DFT results

Calculations on Zn on Cu's site in Cu2O (space group Pn-3m) (in its lowest form at each charge) with r2SCAN (remark: not checked against measurements) yield a relaxation volume (charge -1, Fermi level at the valence band top) of 3.0 Å³, a relaxation volume (charge -1, Fermi level at the conduction band bottom) of 0.1 Å³, a slope of the formation energy with tensile biaxial strain in the (001) plane (charge -1, Fermi level at the valence band top, minimum over orientations) of -31 meV/%, a slope of the formation energy with tensile biaxial strain in the (001) plane (charge -1, Fermi level at the valence band top, maximum over orientations) of 7 meV/%, a slope of the formation energy with tensile strain under uniaxial stress along [110] (charge -1, Fermi level at the valence band top, minimum over orientations) of -17 meV/% and a slope of the formation energy with tensile strain under uniaxial stress along [110] (charge -1, Fermi level at the valence band top, maximum over orientations) of 5 meV/%.
Calculations on the reaction Si2H6* + Cl* → SiH3SiH2* + HCl* on Rh(111) precovered with 6.0 Cl per nm² (1.01 nm² surface supercell) with r2SCAN+rVV10//rev-vdW-DF2 (remark: not checked against measurements; it may split as it lands; a bond is so stretched that an adsorbate may be little more than its pieces; an adsorbed state may be short-lived; the slab's lower magnetic state isn't used) yield a reaction energy (each species adsorbed separately) of -2.83 eV.
Calculations on the electron-induced dipolar dissociation of gaseous InH3(CO) into H⁻ and InH2(CO)⁺ with CCSD(T)//ωB97X-D3(BJ) (remark: not checked against measurements) yield a thermochemical threshold energy at 0 K of 8.68 eV.
Calculations on the Ge–C complex (Ge_Si–C_N) in β-silicon nitride (charge 0, spin 1/2, on the N site with 3 Si at a mean 1.73 Å, about Cs symmetry, nucleus: N with 3 Si at 1.73 Å, 2.85 Å from the atom with the most spin, mean of 2 alike) with HSE06 yield a principal ¹⁴N hyperfine value (smallest in size) of 1.61 MHz, a principal ¹⁴N hyperfine value (middle in size) of 1.65 MHz, a principal ¹⁴N hyperfine value (largest in size) of 4.47 MHz and a core-polarization part of the isotropic ¹⁴N hyperfine coupling of -0.72 MHz.
Calculations on gaseous In(CF3) (name: (trifluoromethyl)indium) with binary-encounter-Bethe (BEB) theory on Hartree-Fock orbitals with an ωB97M-V threshold (remark: not checked against measurements) yield a total electron-impact ionization cross section at 10 eV of 0.228 Å², a total electron-impact ionization cross section at 12 eV of 0.596 Å², a total electron-impact ionization cross section at 15 eV of 1.16 Å², a total electron-impact ionization cross section at 20 eV of 2.20 Å², a total electron-impact ionization cross section at 30 eV of 4.38 Å² and a total electron-impact ionization cross section at 50 eV of 6.92 Å².
With BEEF-vdW on rescaled rev-vdW-DF2 geometries, we obtain for substitutional Cl at the Ni site 4.0 Å below the Ni/Si-terminated NiSi(111) surface (b < a < c setting, Cl relaxes off-site) (remark: the same calculation in rev-vdW-DF2 missed its lab check on pure metals; metastable, as a structure with a displaced host atom lies over 1 eV lower) a substitution energy (Cl taken from gaseous HCl minus ½ H2, Ni returned to ferromagnetic solid Ni) of 5.11 eV.
Calculations on the same-plane divacancy V_2Se in freestanding 1L-GeSe (puckered phase) with dielectric-dependent range-separated hybrid r2SCAN (remark: such values missed their lab check) yield a transition level above valence band (-1/-2) of 2.05 eV, a transition level below conduction band (-1/-2) of 0.61 eV and a transition level relative to the vacuum level (-1/-2) of -3.47 eV.
With B2GP-PLYP-D3(BJ)//ωB97X-D3(BJ), we obtain for the gas-phase ion-pair formation e⁻ + VOBr3 → VBr3⁺ + O⁻ + e⁻ (remark: not checked against measurements) a thermochemical threshold energy at 0 K of 13.70 eV.
Calculations on an O atom (bonded to 3 Ga; 2.42 Å from the defect) at an O vacancy (charge 0; the missing O was bonded to 3 Ga; nearest metals Ga at 1.4 Å, Ga at 1.6 Å, Ga at 2.1 Å, Ga at 3.0 Å and Ga at 3.4 Å) in Ga2O3 in the amorphous phase with r2SCAN (remark: such values missed their lab check; a learned potential made the glass) yield a quadrupole coupling C_Q of ¹⁷O of 5.49 MHz and a field-gradient asymmetry η of 0.29.
With ωB97M-V//r2SCAN+rVV10, we obtain for the reaction O-H* + Si2Cl6 → O-Si(SiCl3)Cl2* + HCl at a full inhibitor layer of (dimethylamino)trimethylsilane (bound by SiMe3(NMe2) + H* → SiC3H9* + C2H7N; 2.8 per nm²) on a-SiO2 with an OH site density of 4.1 sites/nm² (1.45 nm² surface unit cell) (remark: not checked against measurements; one patch of a glass that a learned potential made; the slab has a lower form) a transition-state energy (relative to the separated reactants) of 1.75 eV, an activation barrier (from the adsorbed state) of 2.35 eV, a shift of the transition-state energy by the inhibitor (inhibited less uninhibited surface, each at its best site) of 1.73 eV, a reaction energy (from the separated reactants to the adsorbed products) of 0.43 eV and a reaction energy (from the separated reactants to the separated products) of 0.66 eV.
With r2SCAN, we obtain for As on N's site next to B on Ga's site in wurtzite GaN (space group P63mc) (charge 0, atom: Ga with 3 N at 1.93 to 1.94 Å and 1 As at 2.28 Å, 2.3 Å from the defect) a Bader charge of Ga (ground state) of 1.39 e and a change in the Bader charge of Ga (from the perfect crystal) of -0.22 e.
Calculations on boron occupying the carbon site at a fault with the (4,1) stacking sequence on the (0001) plane of hexagonal SiC (silicon carbide) (space group P6_3mc) (4H, Zhdanov sequence towards the Si face, q = -1) with r2SCAN (VASP) (remark: not checked against measurements; uncertain by about 0.005 eV from the potential step across the fault) yield a segregation energy (on the site nearest the fault plane, negative if bound, from the bulk's cubic site, from the side of the polar fault on which the guest's energy is lower) of 0.035 eV and a segregation energy (on the lowest site near the fault, negative if bound, from the bulk's cubic site, from the side of the polar fault on which the guest's energy is lower) of -0.059 eV.